Formula, Space group, Method, Remark, Result
tetragonal SrMnBi2, I4/mmm, r2SCAN+rVV10, -, magnetic moment per atom 0.00 μB/atom
LaH(CN2), P21/m, r2SCAN meta-GGA, -, atomic volume 13.1 Å^3/atom
Mg4PdSn3, P4/mmm, r2SCAN meta-GGA, -, Pd 4d orbital occupancy per atom 9.7; occupied Pd 4d band center relative to the Fermi level -3.23 eV; Sn 5s orbital occupancy per atom 1.7; occupied Sn 5s band center relative to the Fermi level -7.19 eV; Sn 5p orbital occupancy per atom 3.3; occupied Sn 5p band center relative to the Fermi level -3.11 eV
La2Pd4InSb3, P-4m2, r2SCAN meta-GGA, -, EFG Vzz (La) -4.33 ×10²¹ V/m²; asymmetry parameter η of the La EFG tensor 0.92; size of the La NMR quadrupolar coupling CQ 21.6 MHz; La NQR frequency ν_NQR (highest line) 4.21 MHz; EFG Vzz (In) -11.6 ×10²¹ V/m²; asymmetry parameter η of the In EFG tensor 0.00
Zr6IrSn, Pm-3, r2SCAN meta-GGA, -, atomic volume 20.9 Å^3/atom
brownmillerite Ca2MnAlO5, -, r2SCAN+U, -, imaginary dielectric function ε2 (interband only) at 0.5 eV 0.12; imaginary dielectric function ε2 (interband only) at 0.75 eV 0.68; imaginary dielectric function ε2 (interband only) at 1 eV 1.1; imaginary dielectric function ε2 (interband only) at 1.25 eV 1.2; imaginary dielectric function ε2 (interband only) at 1.5 eV 1.3; imaginary dielectric function ε2 (interband only) at 2 eV 1.5
KAgSbSe3, P21/m, r2SCAN+rVV10, -, total DOS at the Fermi energy calculated with SOC 0.59 per eV per atom
monoclinic Ba2Pd2Ga3, C2/m, r2SCAN meta-GGA, "metallic, and in good metals electrons carry most of the heat", bulk/shear modulus ratio 2.62; longitudinal sound velocity 3.60 km/s; sound velocity vT (shear mode) 1.81 km/s; Debye velocity 2.03 km/s; Debye temperature 210 K; minimum lattice thermal conductivity κ_min 0.48 W m⁻¹ K⁻¹